When zinc-blende HgS is calculated with PBEsol (remark: doubtful: two programs disagree under PBEsol), the isotropic average of the lattice thermal conductivity tensor at 300 K is 1.667 W m⁻¹ K⁻¹ and the direction-averaged lattice contribution to the thermal conductivity at 300 K with every element isotopically pure is 1.672 W m⁻¹ K⁻¹.
We ran PET-OMat-S (machine-learned potential) on HgMgS₂ [P4̄m2] (remark: doubtful) and found that its isotropic average of the lattice thermal conductivity tensor at 300 K is 2.788 W m⁻¹ K⁻¹, its lattice thermal conductivity perpendicular to the c axis at 300 K is 3.421 W m⁻¹ K⁻¹, its κph ∥ c at 300 K is 1.523 W m⁻¹ K⁻¹ and its direction-averaged lattice contribution to the thermal conductivity at 300 K with every element isotopically pure is 2.832 W m⁻¹ K⁻¹.